Q: What does B2GP-PLYP-D3(BJ)//ωB97X-D3(BJ) give for the gas-phase dissociation AsCl2(NEt2) → AsCl(NEt2) + Cl (remark: not checked against measurements)?
A: The bond dissociation energy at 0 K is 3.27 eV.

Task: estimate the CCSD(T)//ωB97X-D3(BJ) result for ReO3Br → ReO3 + Br (gas phase) (remark: not checked against measurements; some of this molecule's thresholds have a large triples correction).
Answer: bond dissociation energy at 0 K 3.56 eV

Task: estimate the PBE0-D3(BJ)//ωB97X-D3(BJ) result for the gas-phase atomization of BaCl to Ba + Cl (remark: not checked against measurements).
Answer: bond dissociation energy at 0 K 4.77 eV

Task: estimate the ωB97M-V//ωB97X-D3(BJ) result for the gas-phase dissociation AlCl2(NEtMe) → AlCl2 + NEtMe (remark: not checked against measurements).
Answer: bond dissociation energy at 0 K 4.01 eV

Q: What does B2GP-PLYP-D3(BJ)//ωB97X-D3(BJ) give for the gas-phase dissociation CHF2CH2 → CH2=CF2 + H (parent molecule: 2,2-difluoroethyl radical) (remark: not checked against measurements)?
A: The bond dissociation energy at 0 K is 1.51 eV.

Q: What does CCSD(T)//ωB97X-D3(BJ) give for the gas-phase dissociation ZrClBr3 → ZrClBr2 + Br (remark: not checked against measurements)?
A: The bond dissociation energy at 0 K is 4.19 eV.

Task: estimate the ωB97M-V//ωB97X-D3(BJ) result for the gas-phase dissociation AlMe3(PMe3) → AlMe3 + PMe3 (remark: not checked against measurements).
Answer: bond dissociation energy at 0 K 0.86 eV

Q: What does PBE0-D3(BJ)//ωB97X-D3(BJ) give for the gas-phase dissociation AlCl3(NMe3) → AlCl2(NMe3) + Cl (remark: not checked against measurements)?
A: The bond dissociation energy at 0 K is 5.26 eV.